At the rev-vdW-DF2 level, the reaction RuCp2* + O* → Ru(cyclo[CCHCHCHCH])(Cp)* + OH* on Ru(10-15) precovered with 8.9 O per nm² (1.69 nm² cell) (remark: this method missed its lab check on clean surfaces' barriers; the layer has a lower arrangement that the search missed; the barrier may be far too high, as the path may not begin at the reactant's lowest pose; the layer rearranges into a higher form than its reference, and a lower one may exist; the search may have missed a lower arrangement of the layer; the clean surface's cell may differ in width) shows a change in transition-state energy from the clean surface, with both energies relative to the gas of 2.64 eV.
According to rev-vdW-DF2, the reaction Ir(EtCp)(chd)* → Ir(EtCp)* + chd* on Ir(211) precovered with 7.7 CO per nm² (1.82 nm² cell, chd: 1,3-cyclohexadiene) (remark: this method missed its lab check on clean surfaces' barriers; the barrier may be far too high, as the path may not begin at the reactant's lowest pose; the saddle has no imaginary mode on a rigid slab; the clean surface's value is doubtful) has a change in transition-state energy from the clean surface, with both energies relative to the gas of 3.41 eV.
At the optB88-vdW//rev-vdW-DF2 level, adsorbed Si3H8 → adsorbed SiH3SiH2SiH2 + adsorbed H on Co/Si-terminated CoSi(100) bearing 0.6 iPr-dad ligands per nm² (1.56 nm² cell, iPr-dad: 1,4-diisopropyl-1,4-diazabutadiene) (remark: the same calculation in rev-vdW-DF2 missed its lab check on clean surfaces' barriers; the clean surface's value is doubtful; the clean surface's cell may differ in width) shows a change in transition-state energy from the clean surface, with both energies relative to the gas of -0.04 eV.